Calculated properties

Task: estimate the LDA result for a neutral tellurium-on-germanium antisite defect (Te(Ge)) (site 1 of 2) in ScGe₂SbTe₅ in No. 156 (relative to the pure elements, supercell of 36 atoms) (remark: doubtful: it includes the strain energy of another functional's geometry).
Answer: formation energy E_f 1.3 eV

Q: What does PBE give for a neutral Ga-on-P antisite in Ga4N3P in P3m1 (32-atom cell, from the pure elements)?
A: The formation energy E_f is 1.0 eV.

Q: What does LDA give for a neutral barium vacancy (V(Ba)) in cubic BaSnO₃ in No. 221 (relative to the pure elements, supercell of 35 atoms) (remark: doubtful: it includes the strain energy of another functional's geometry)?
A: The formation energy E_f is 10.1 eV.

Task: estimate the PBEsol result for a neutral N vacancy in rock-salt InN in Fm-3m (32-atom cell, In-rich).
Answer: formation energy E_f 1.7 eV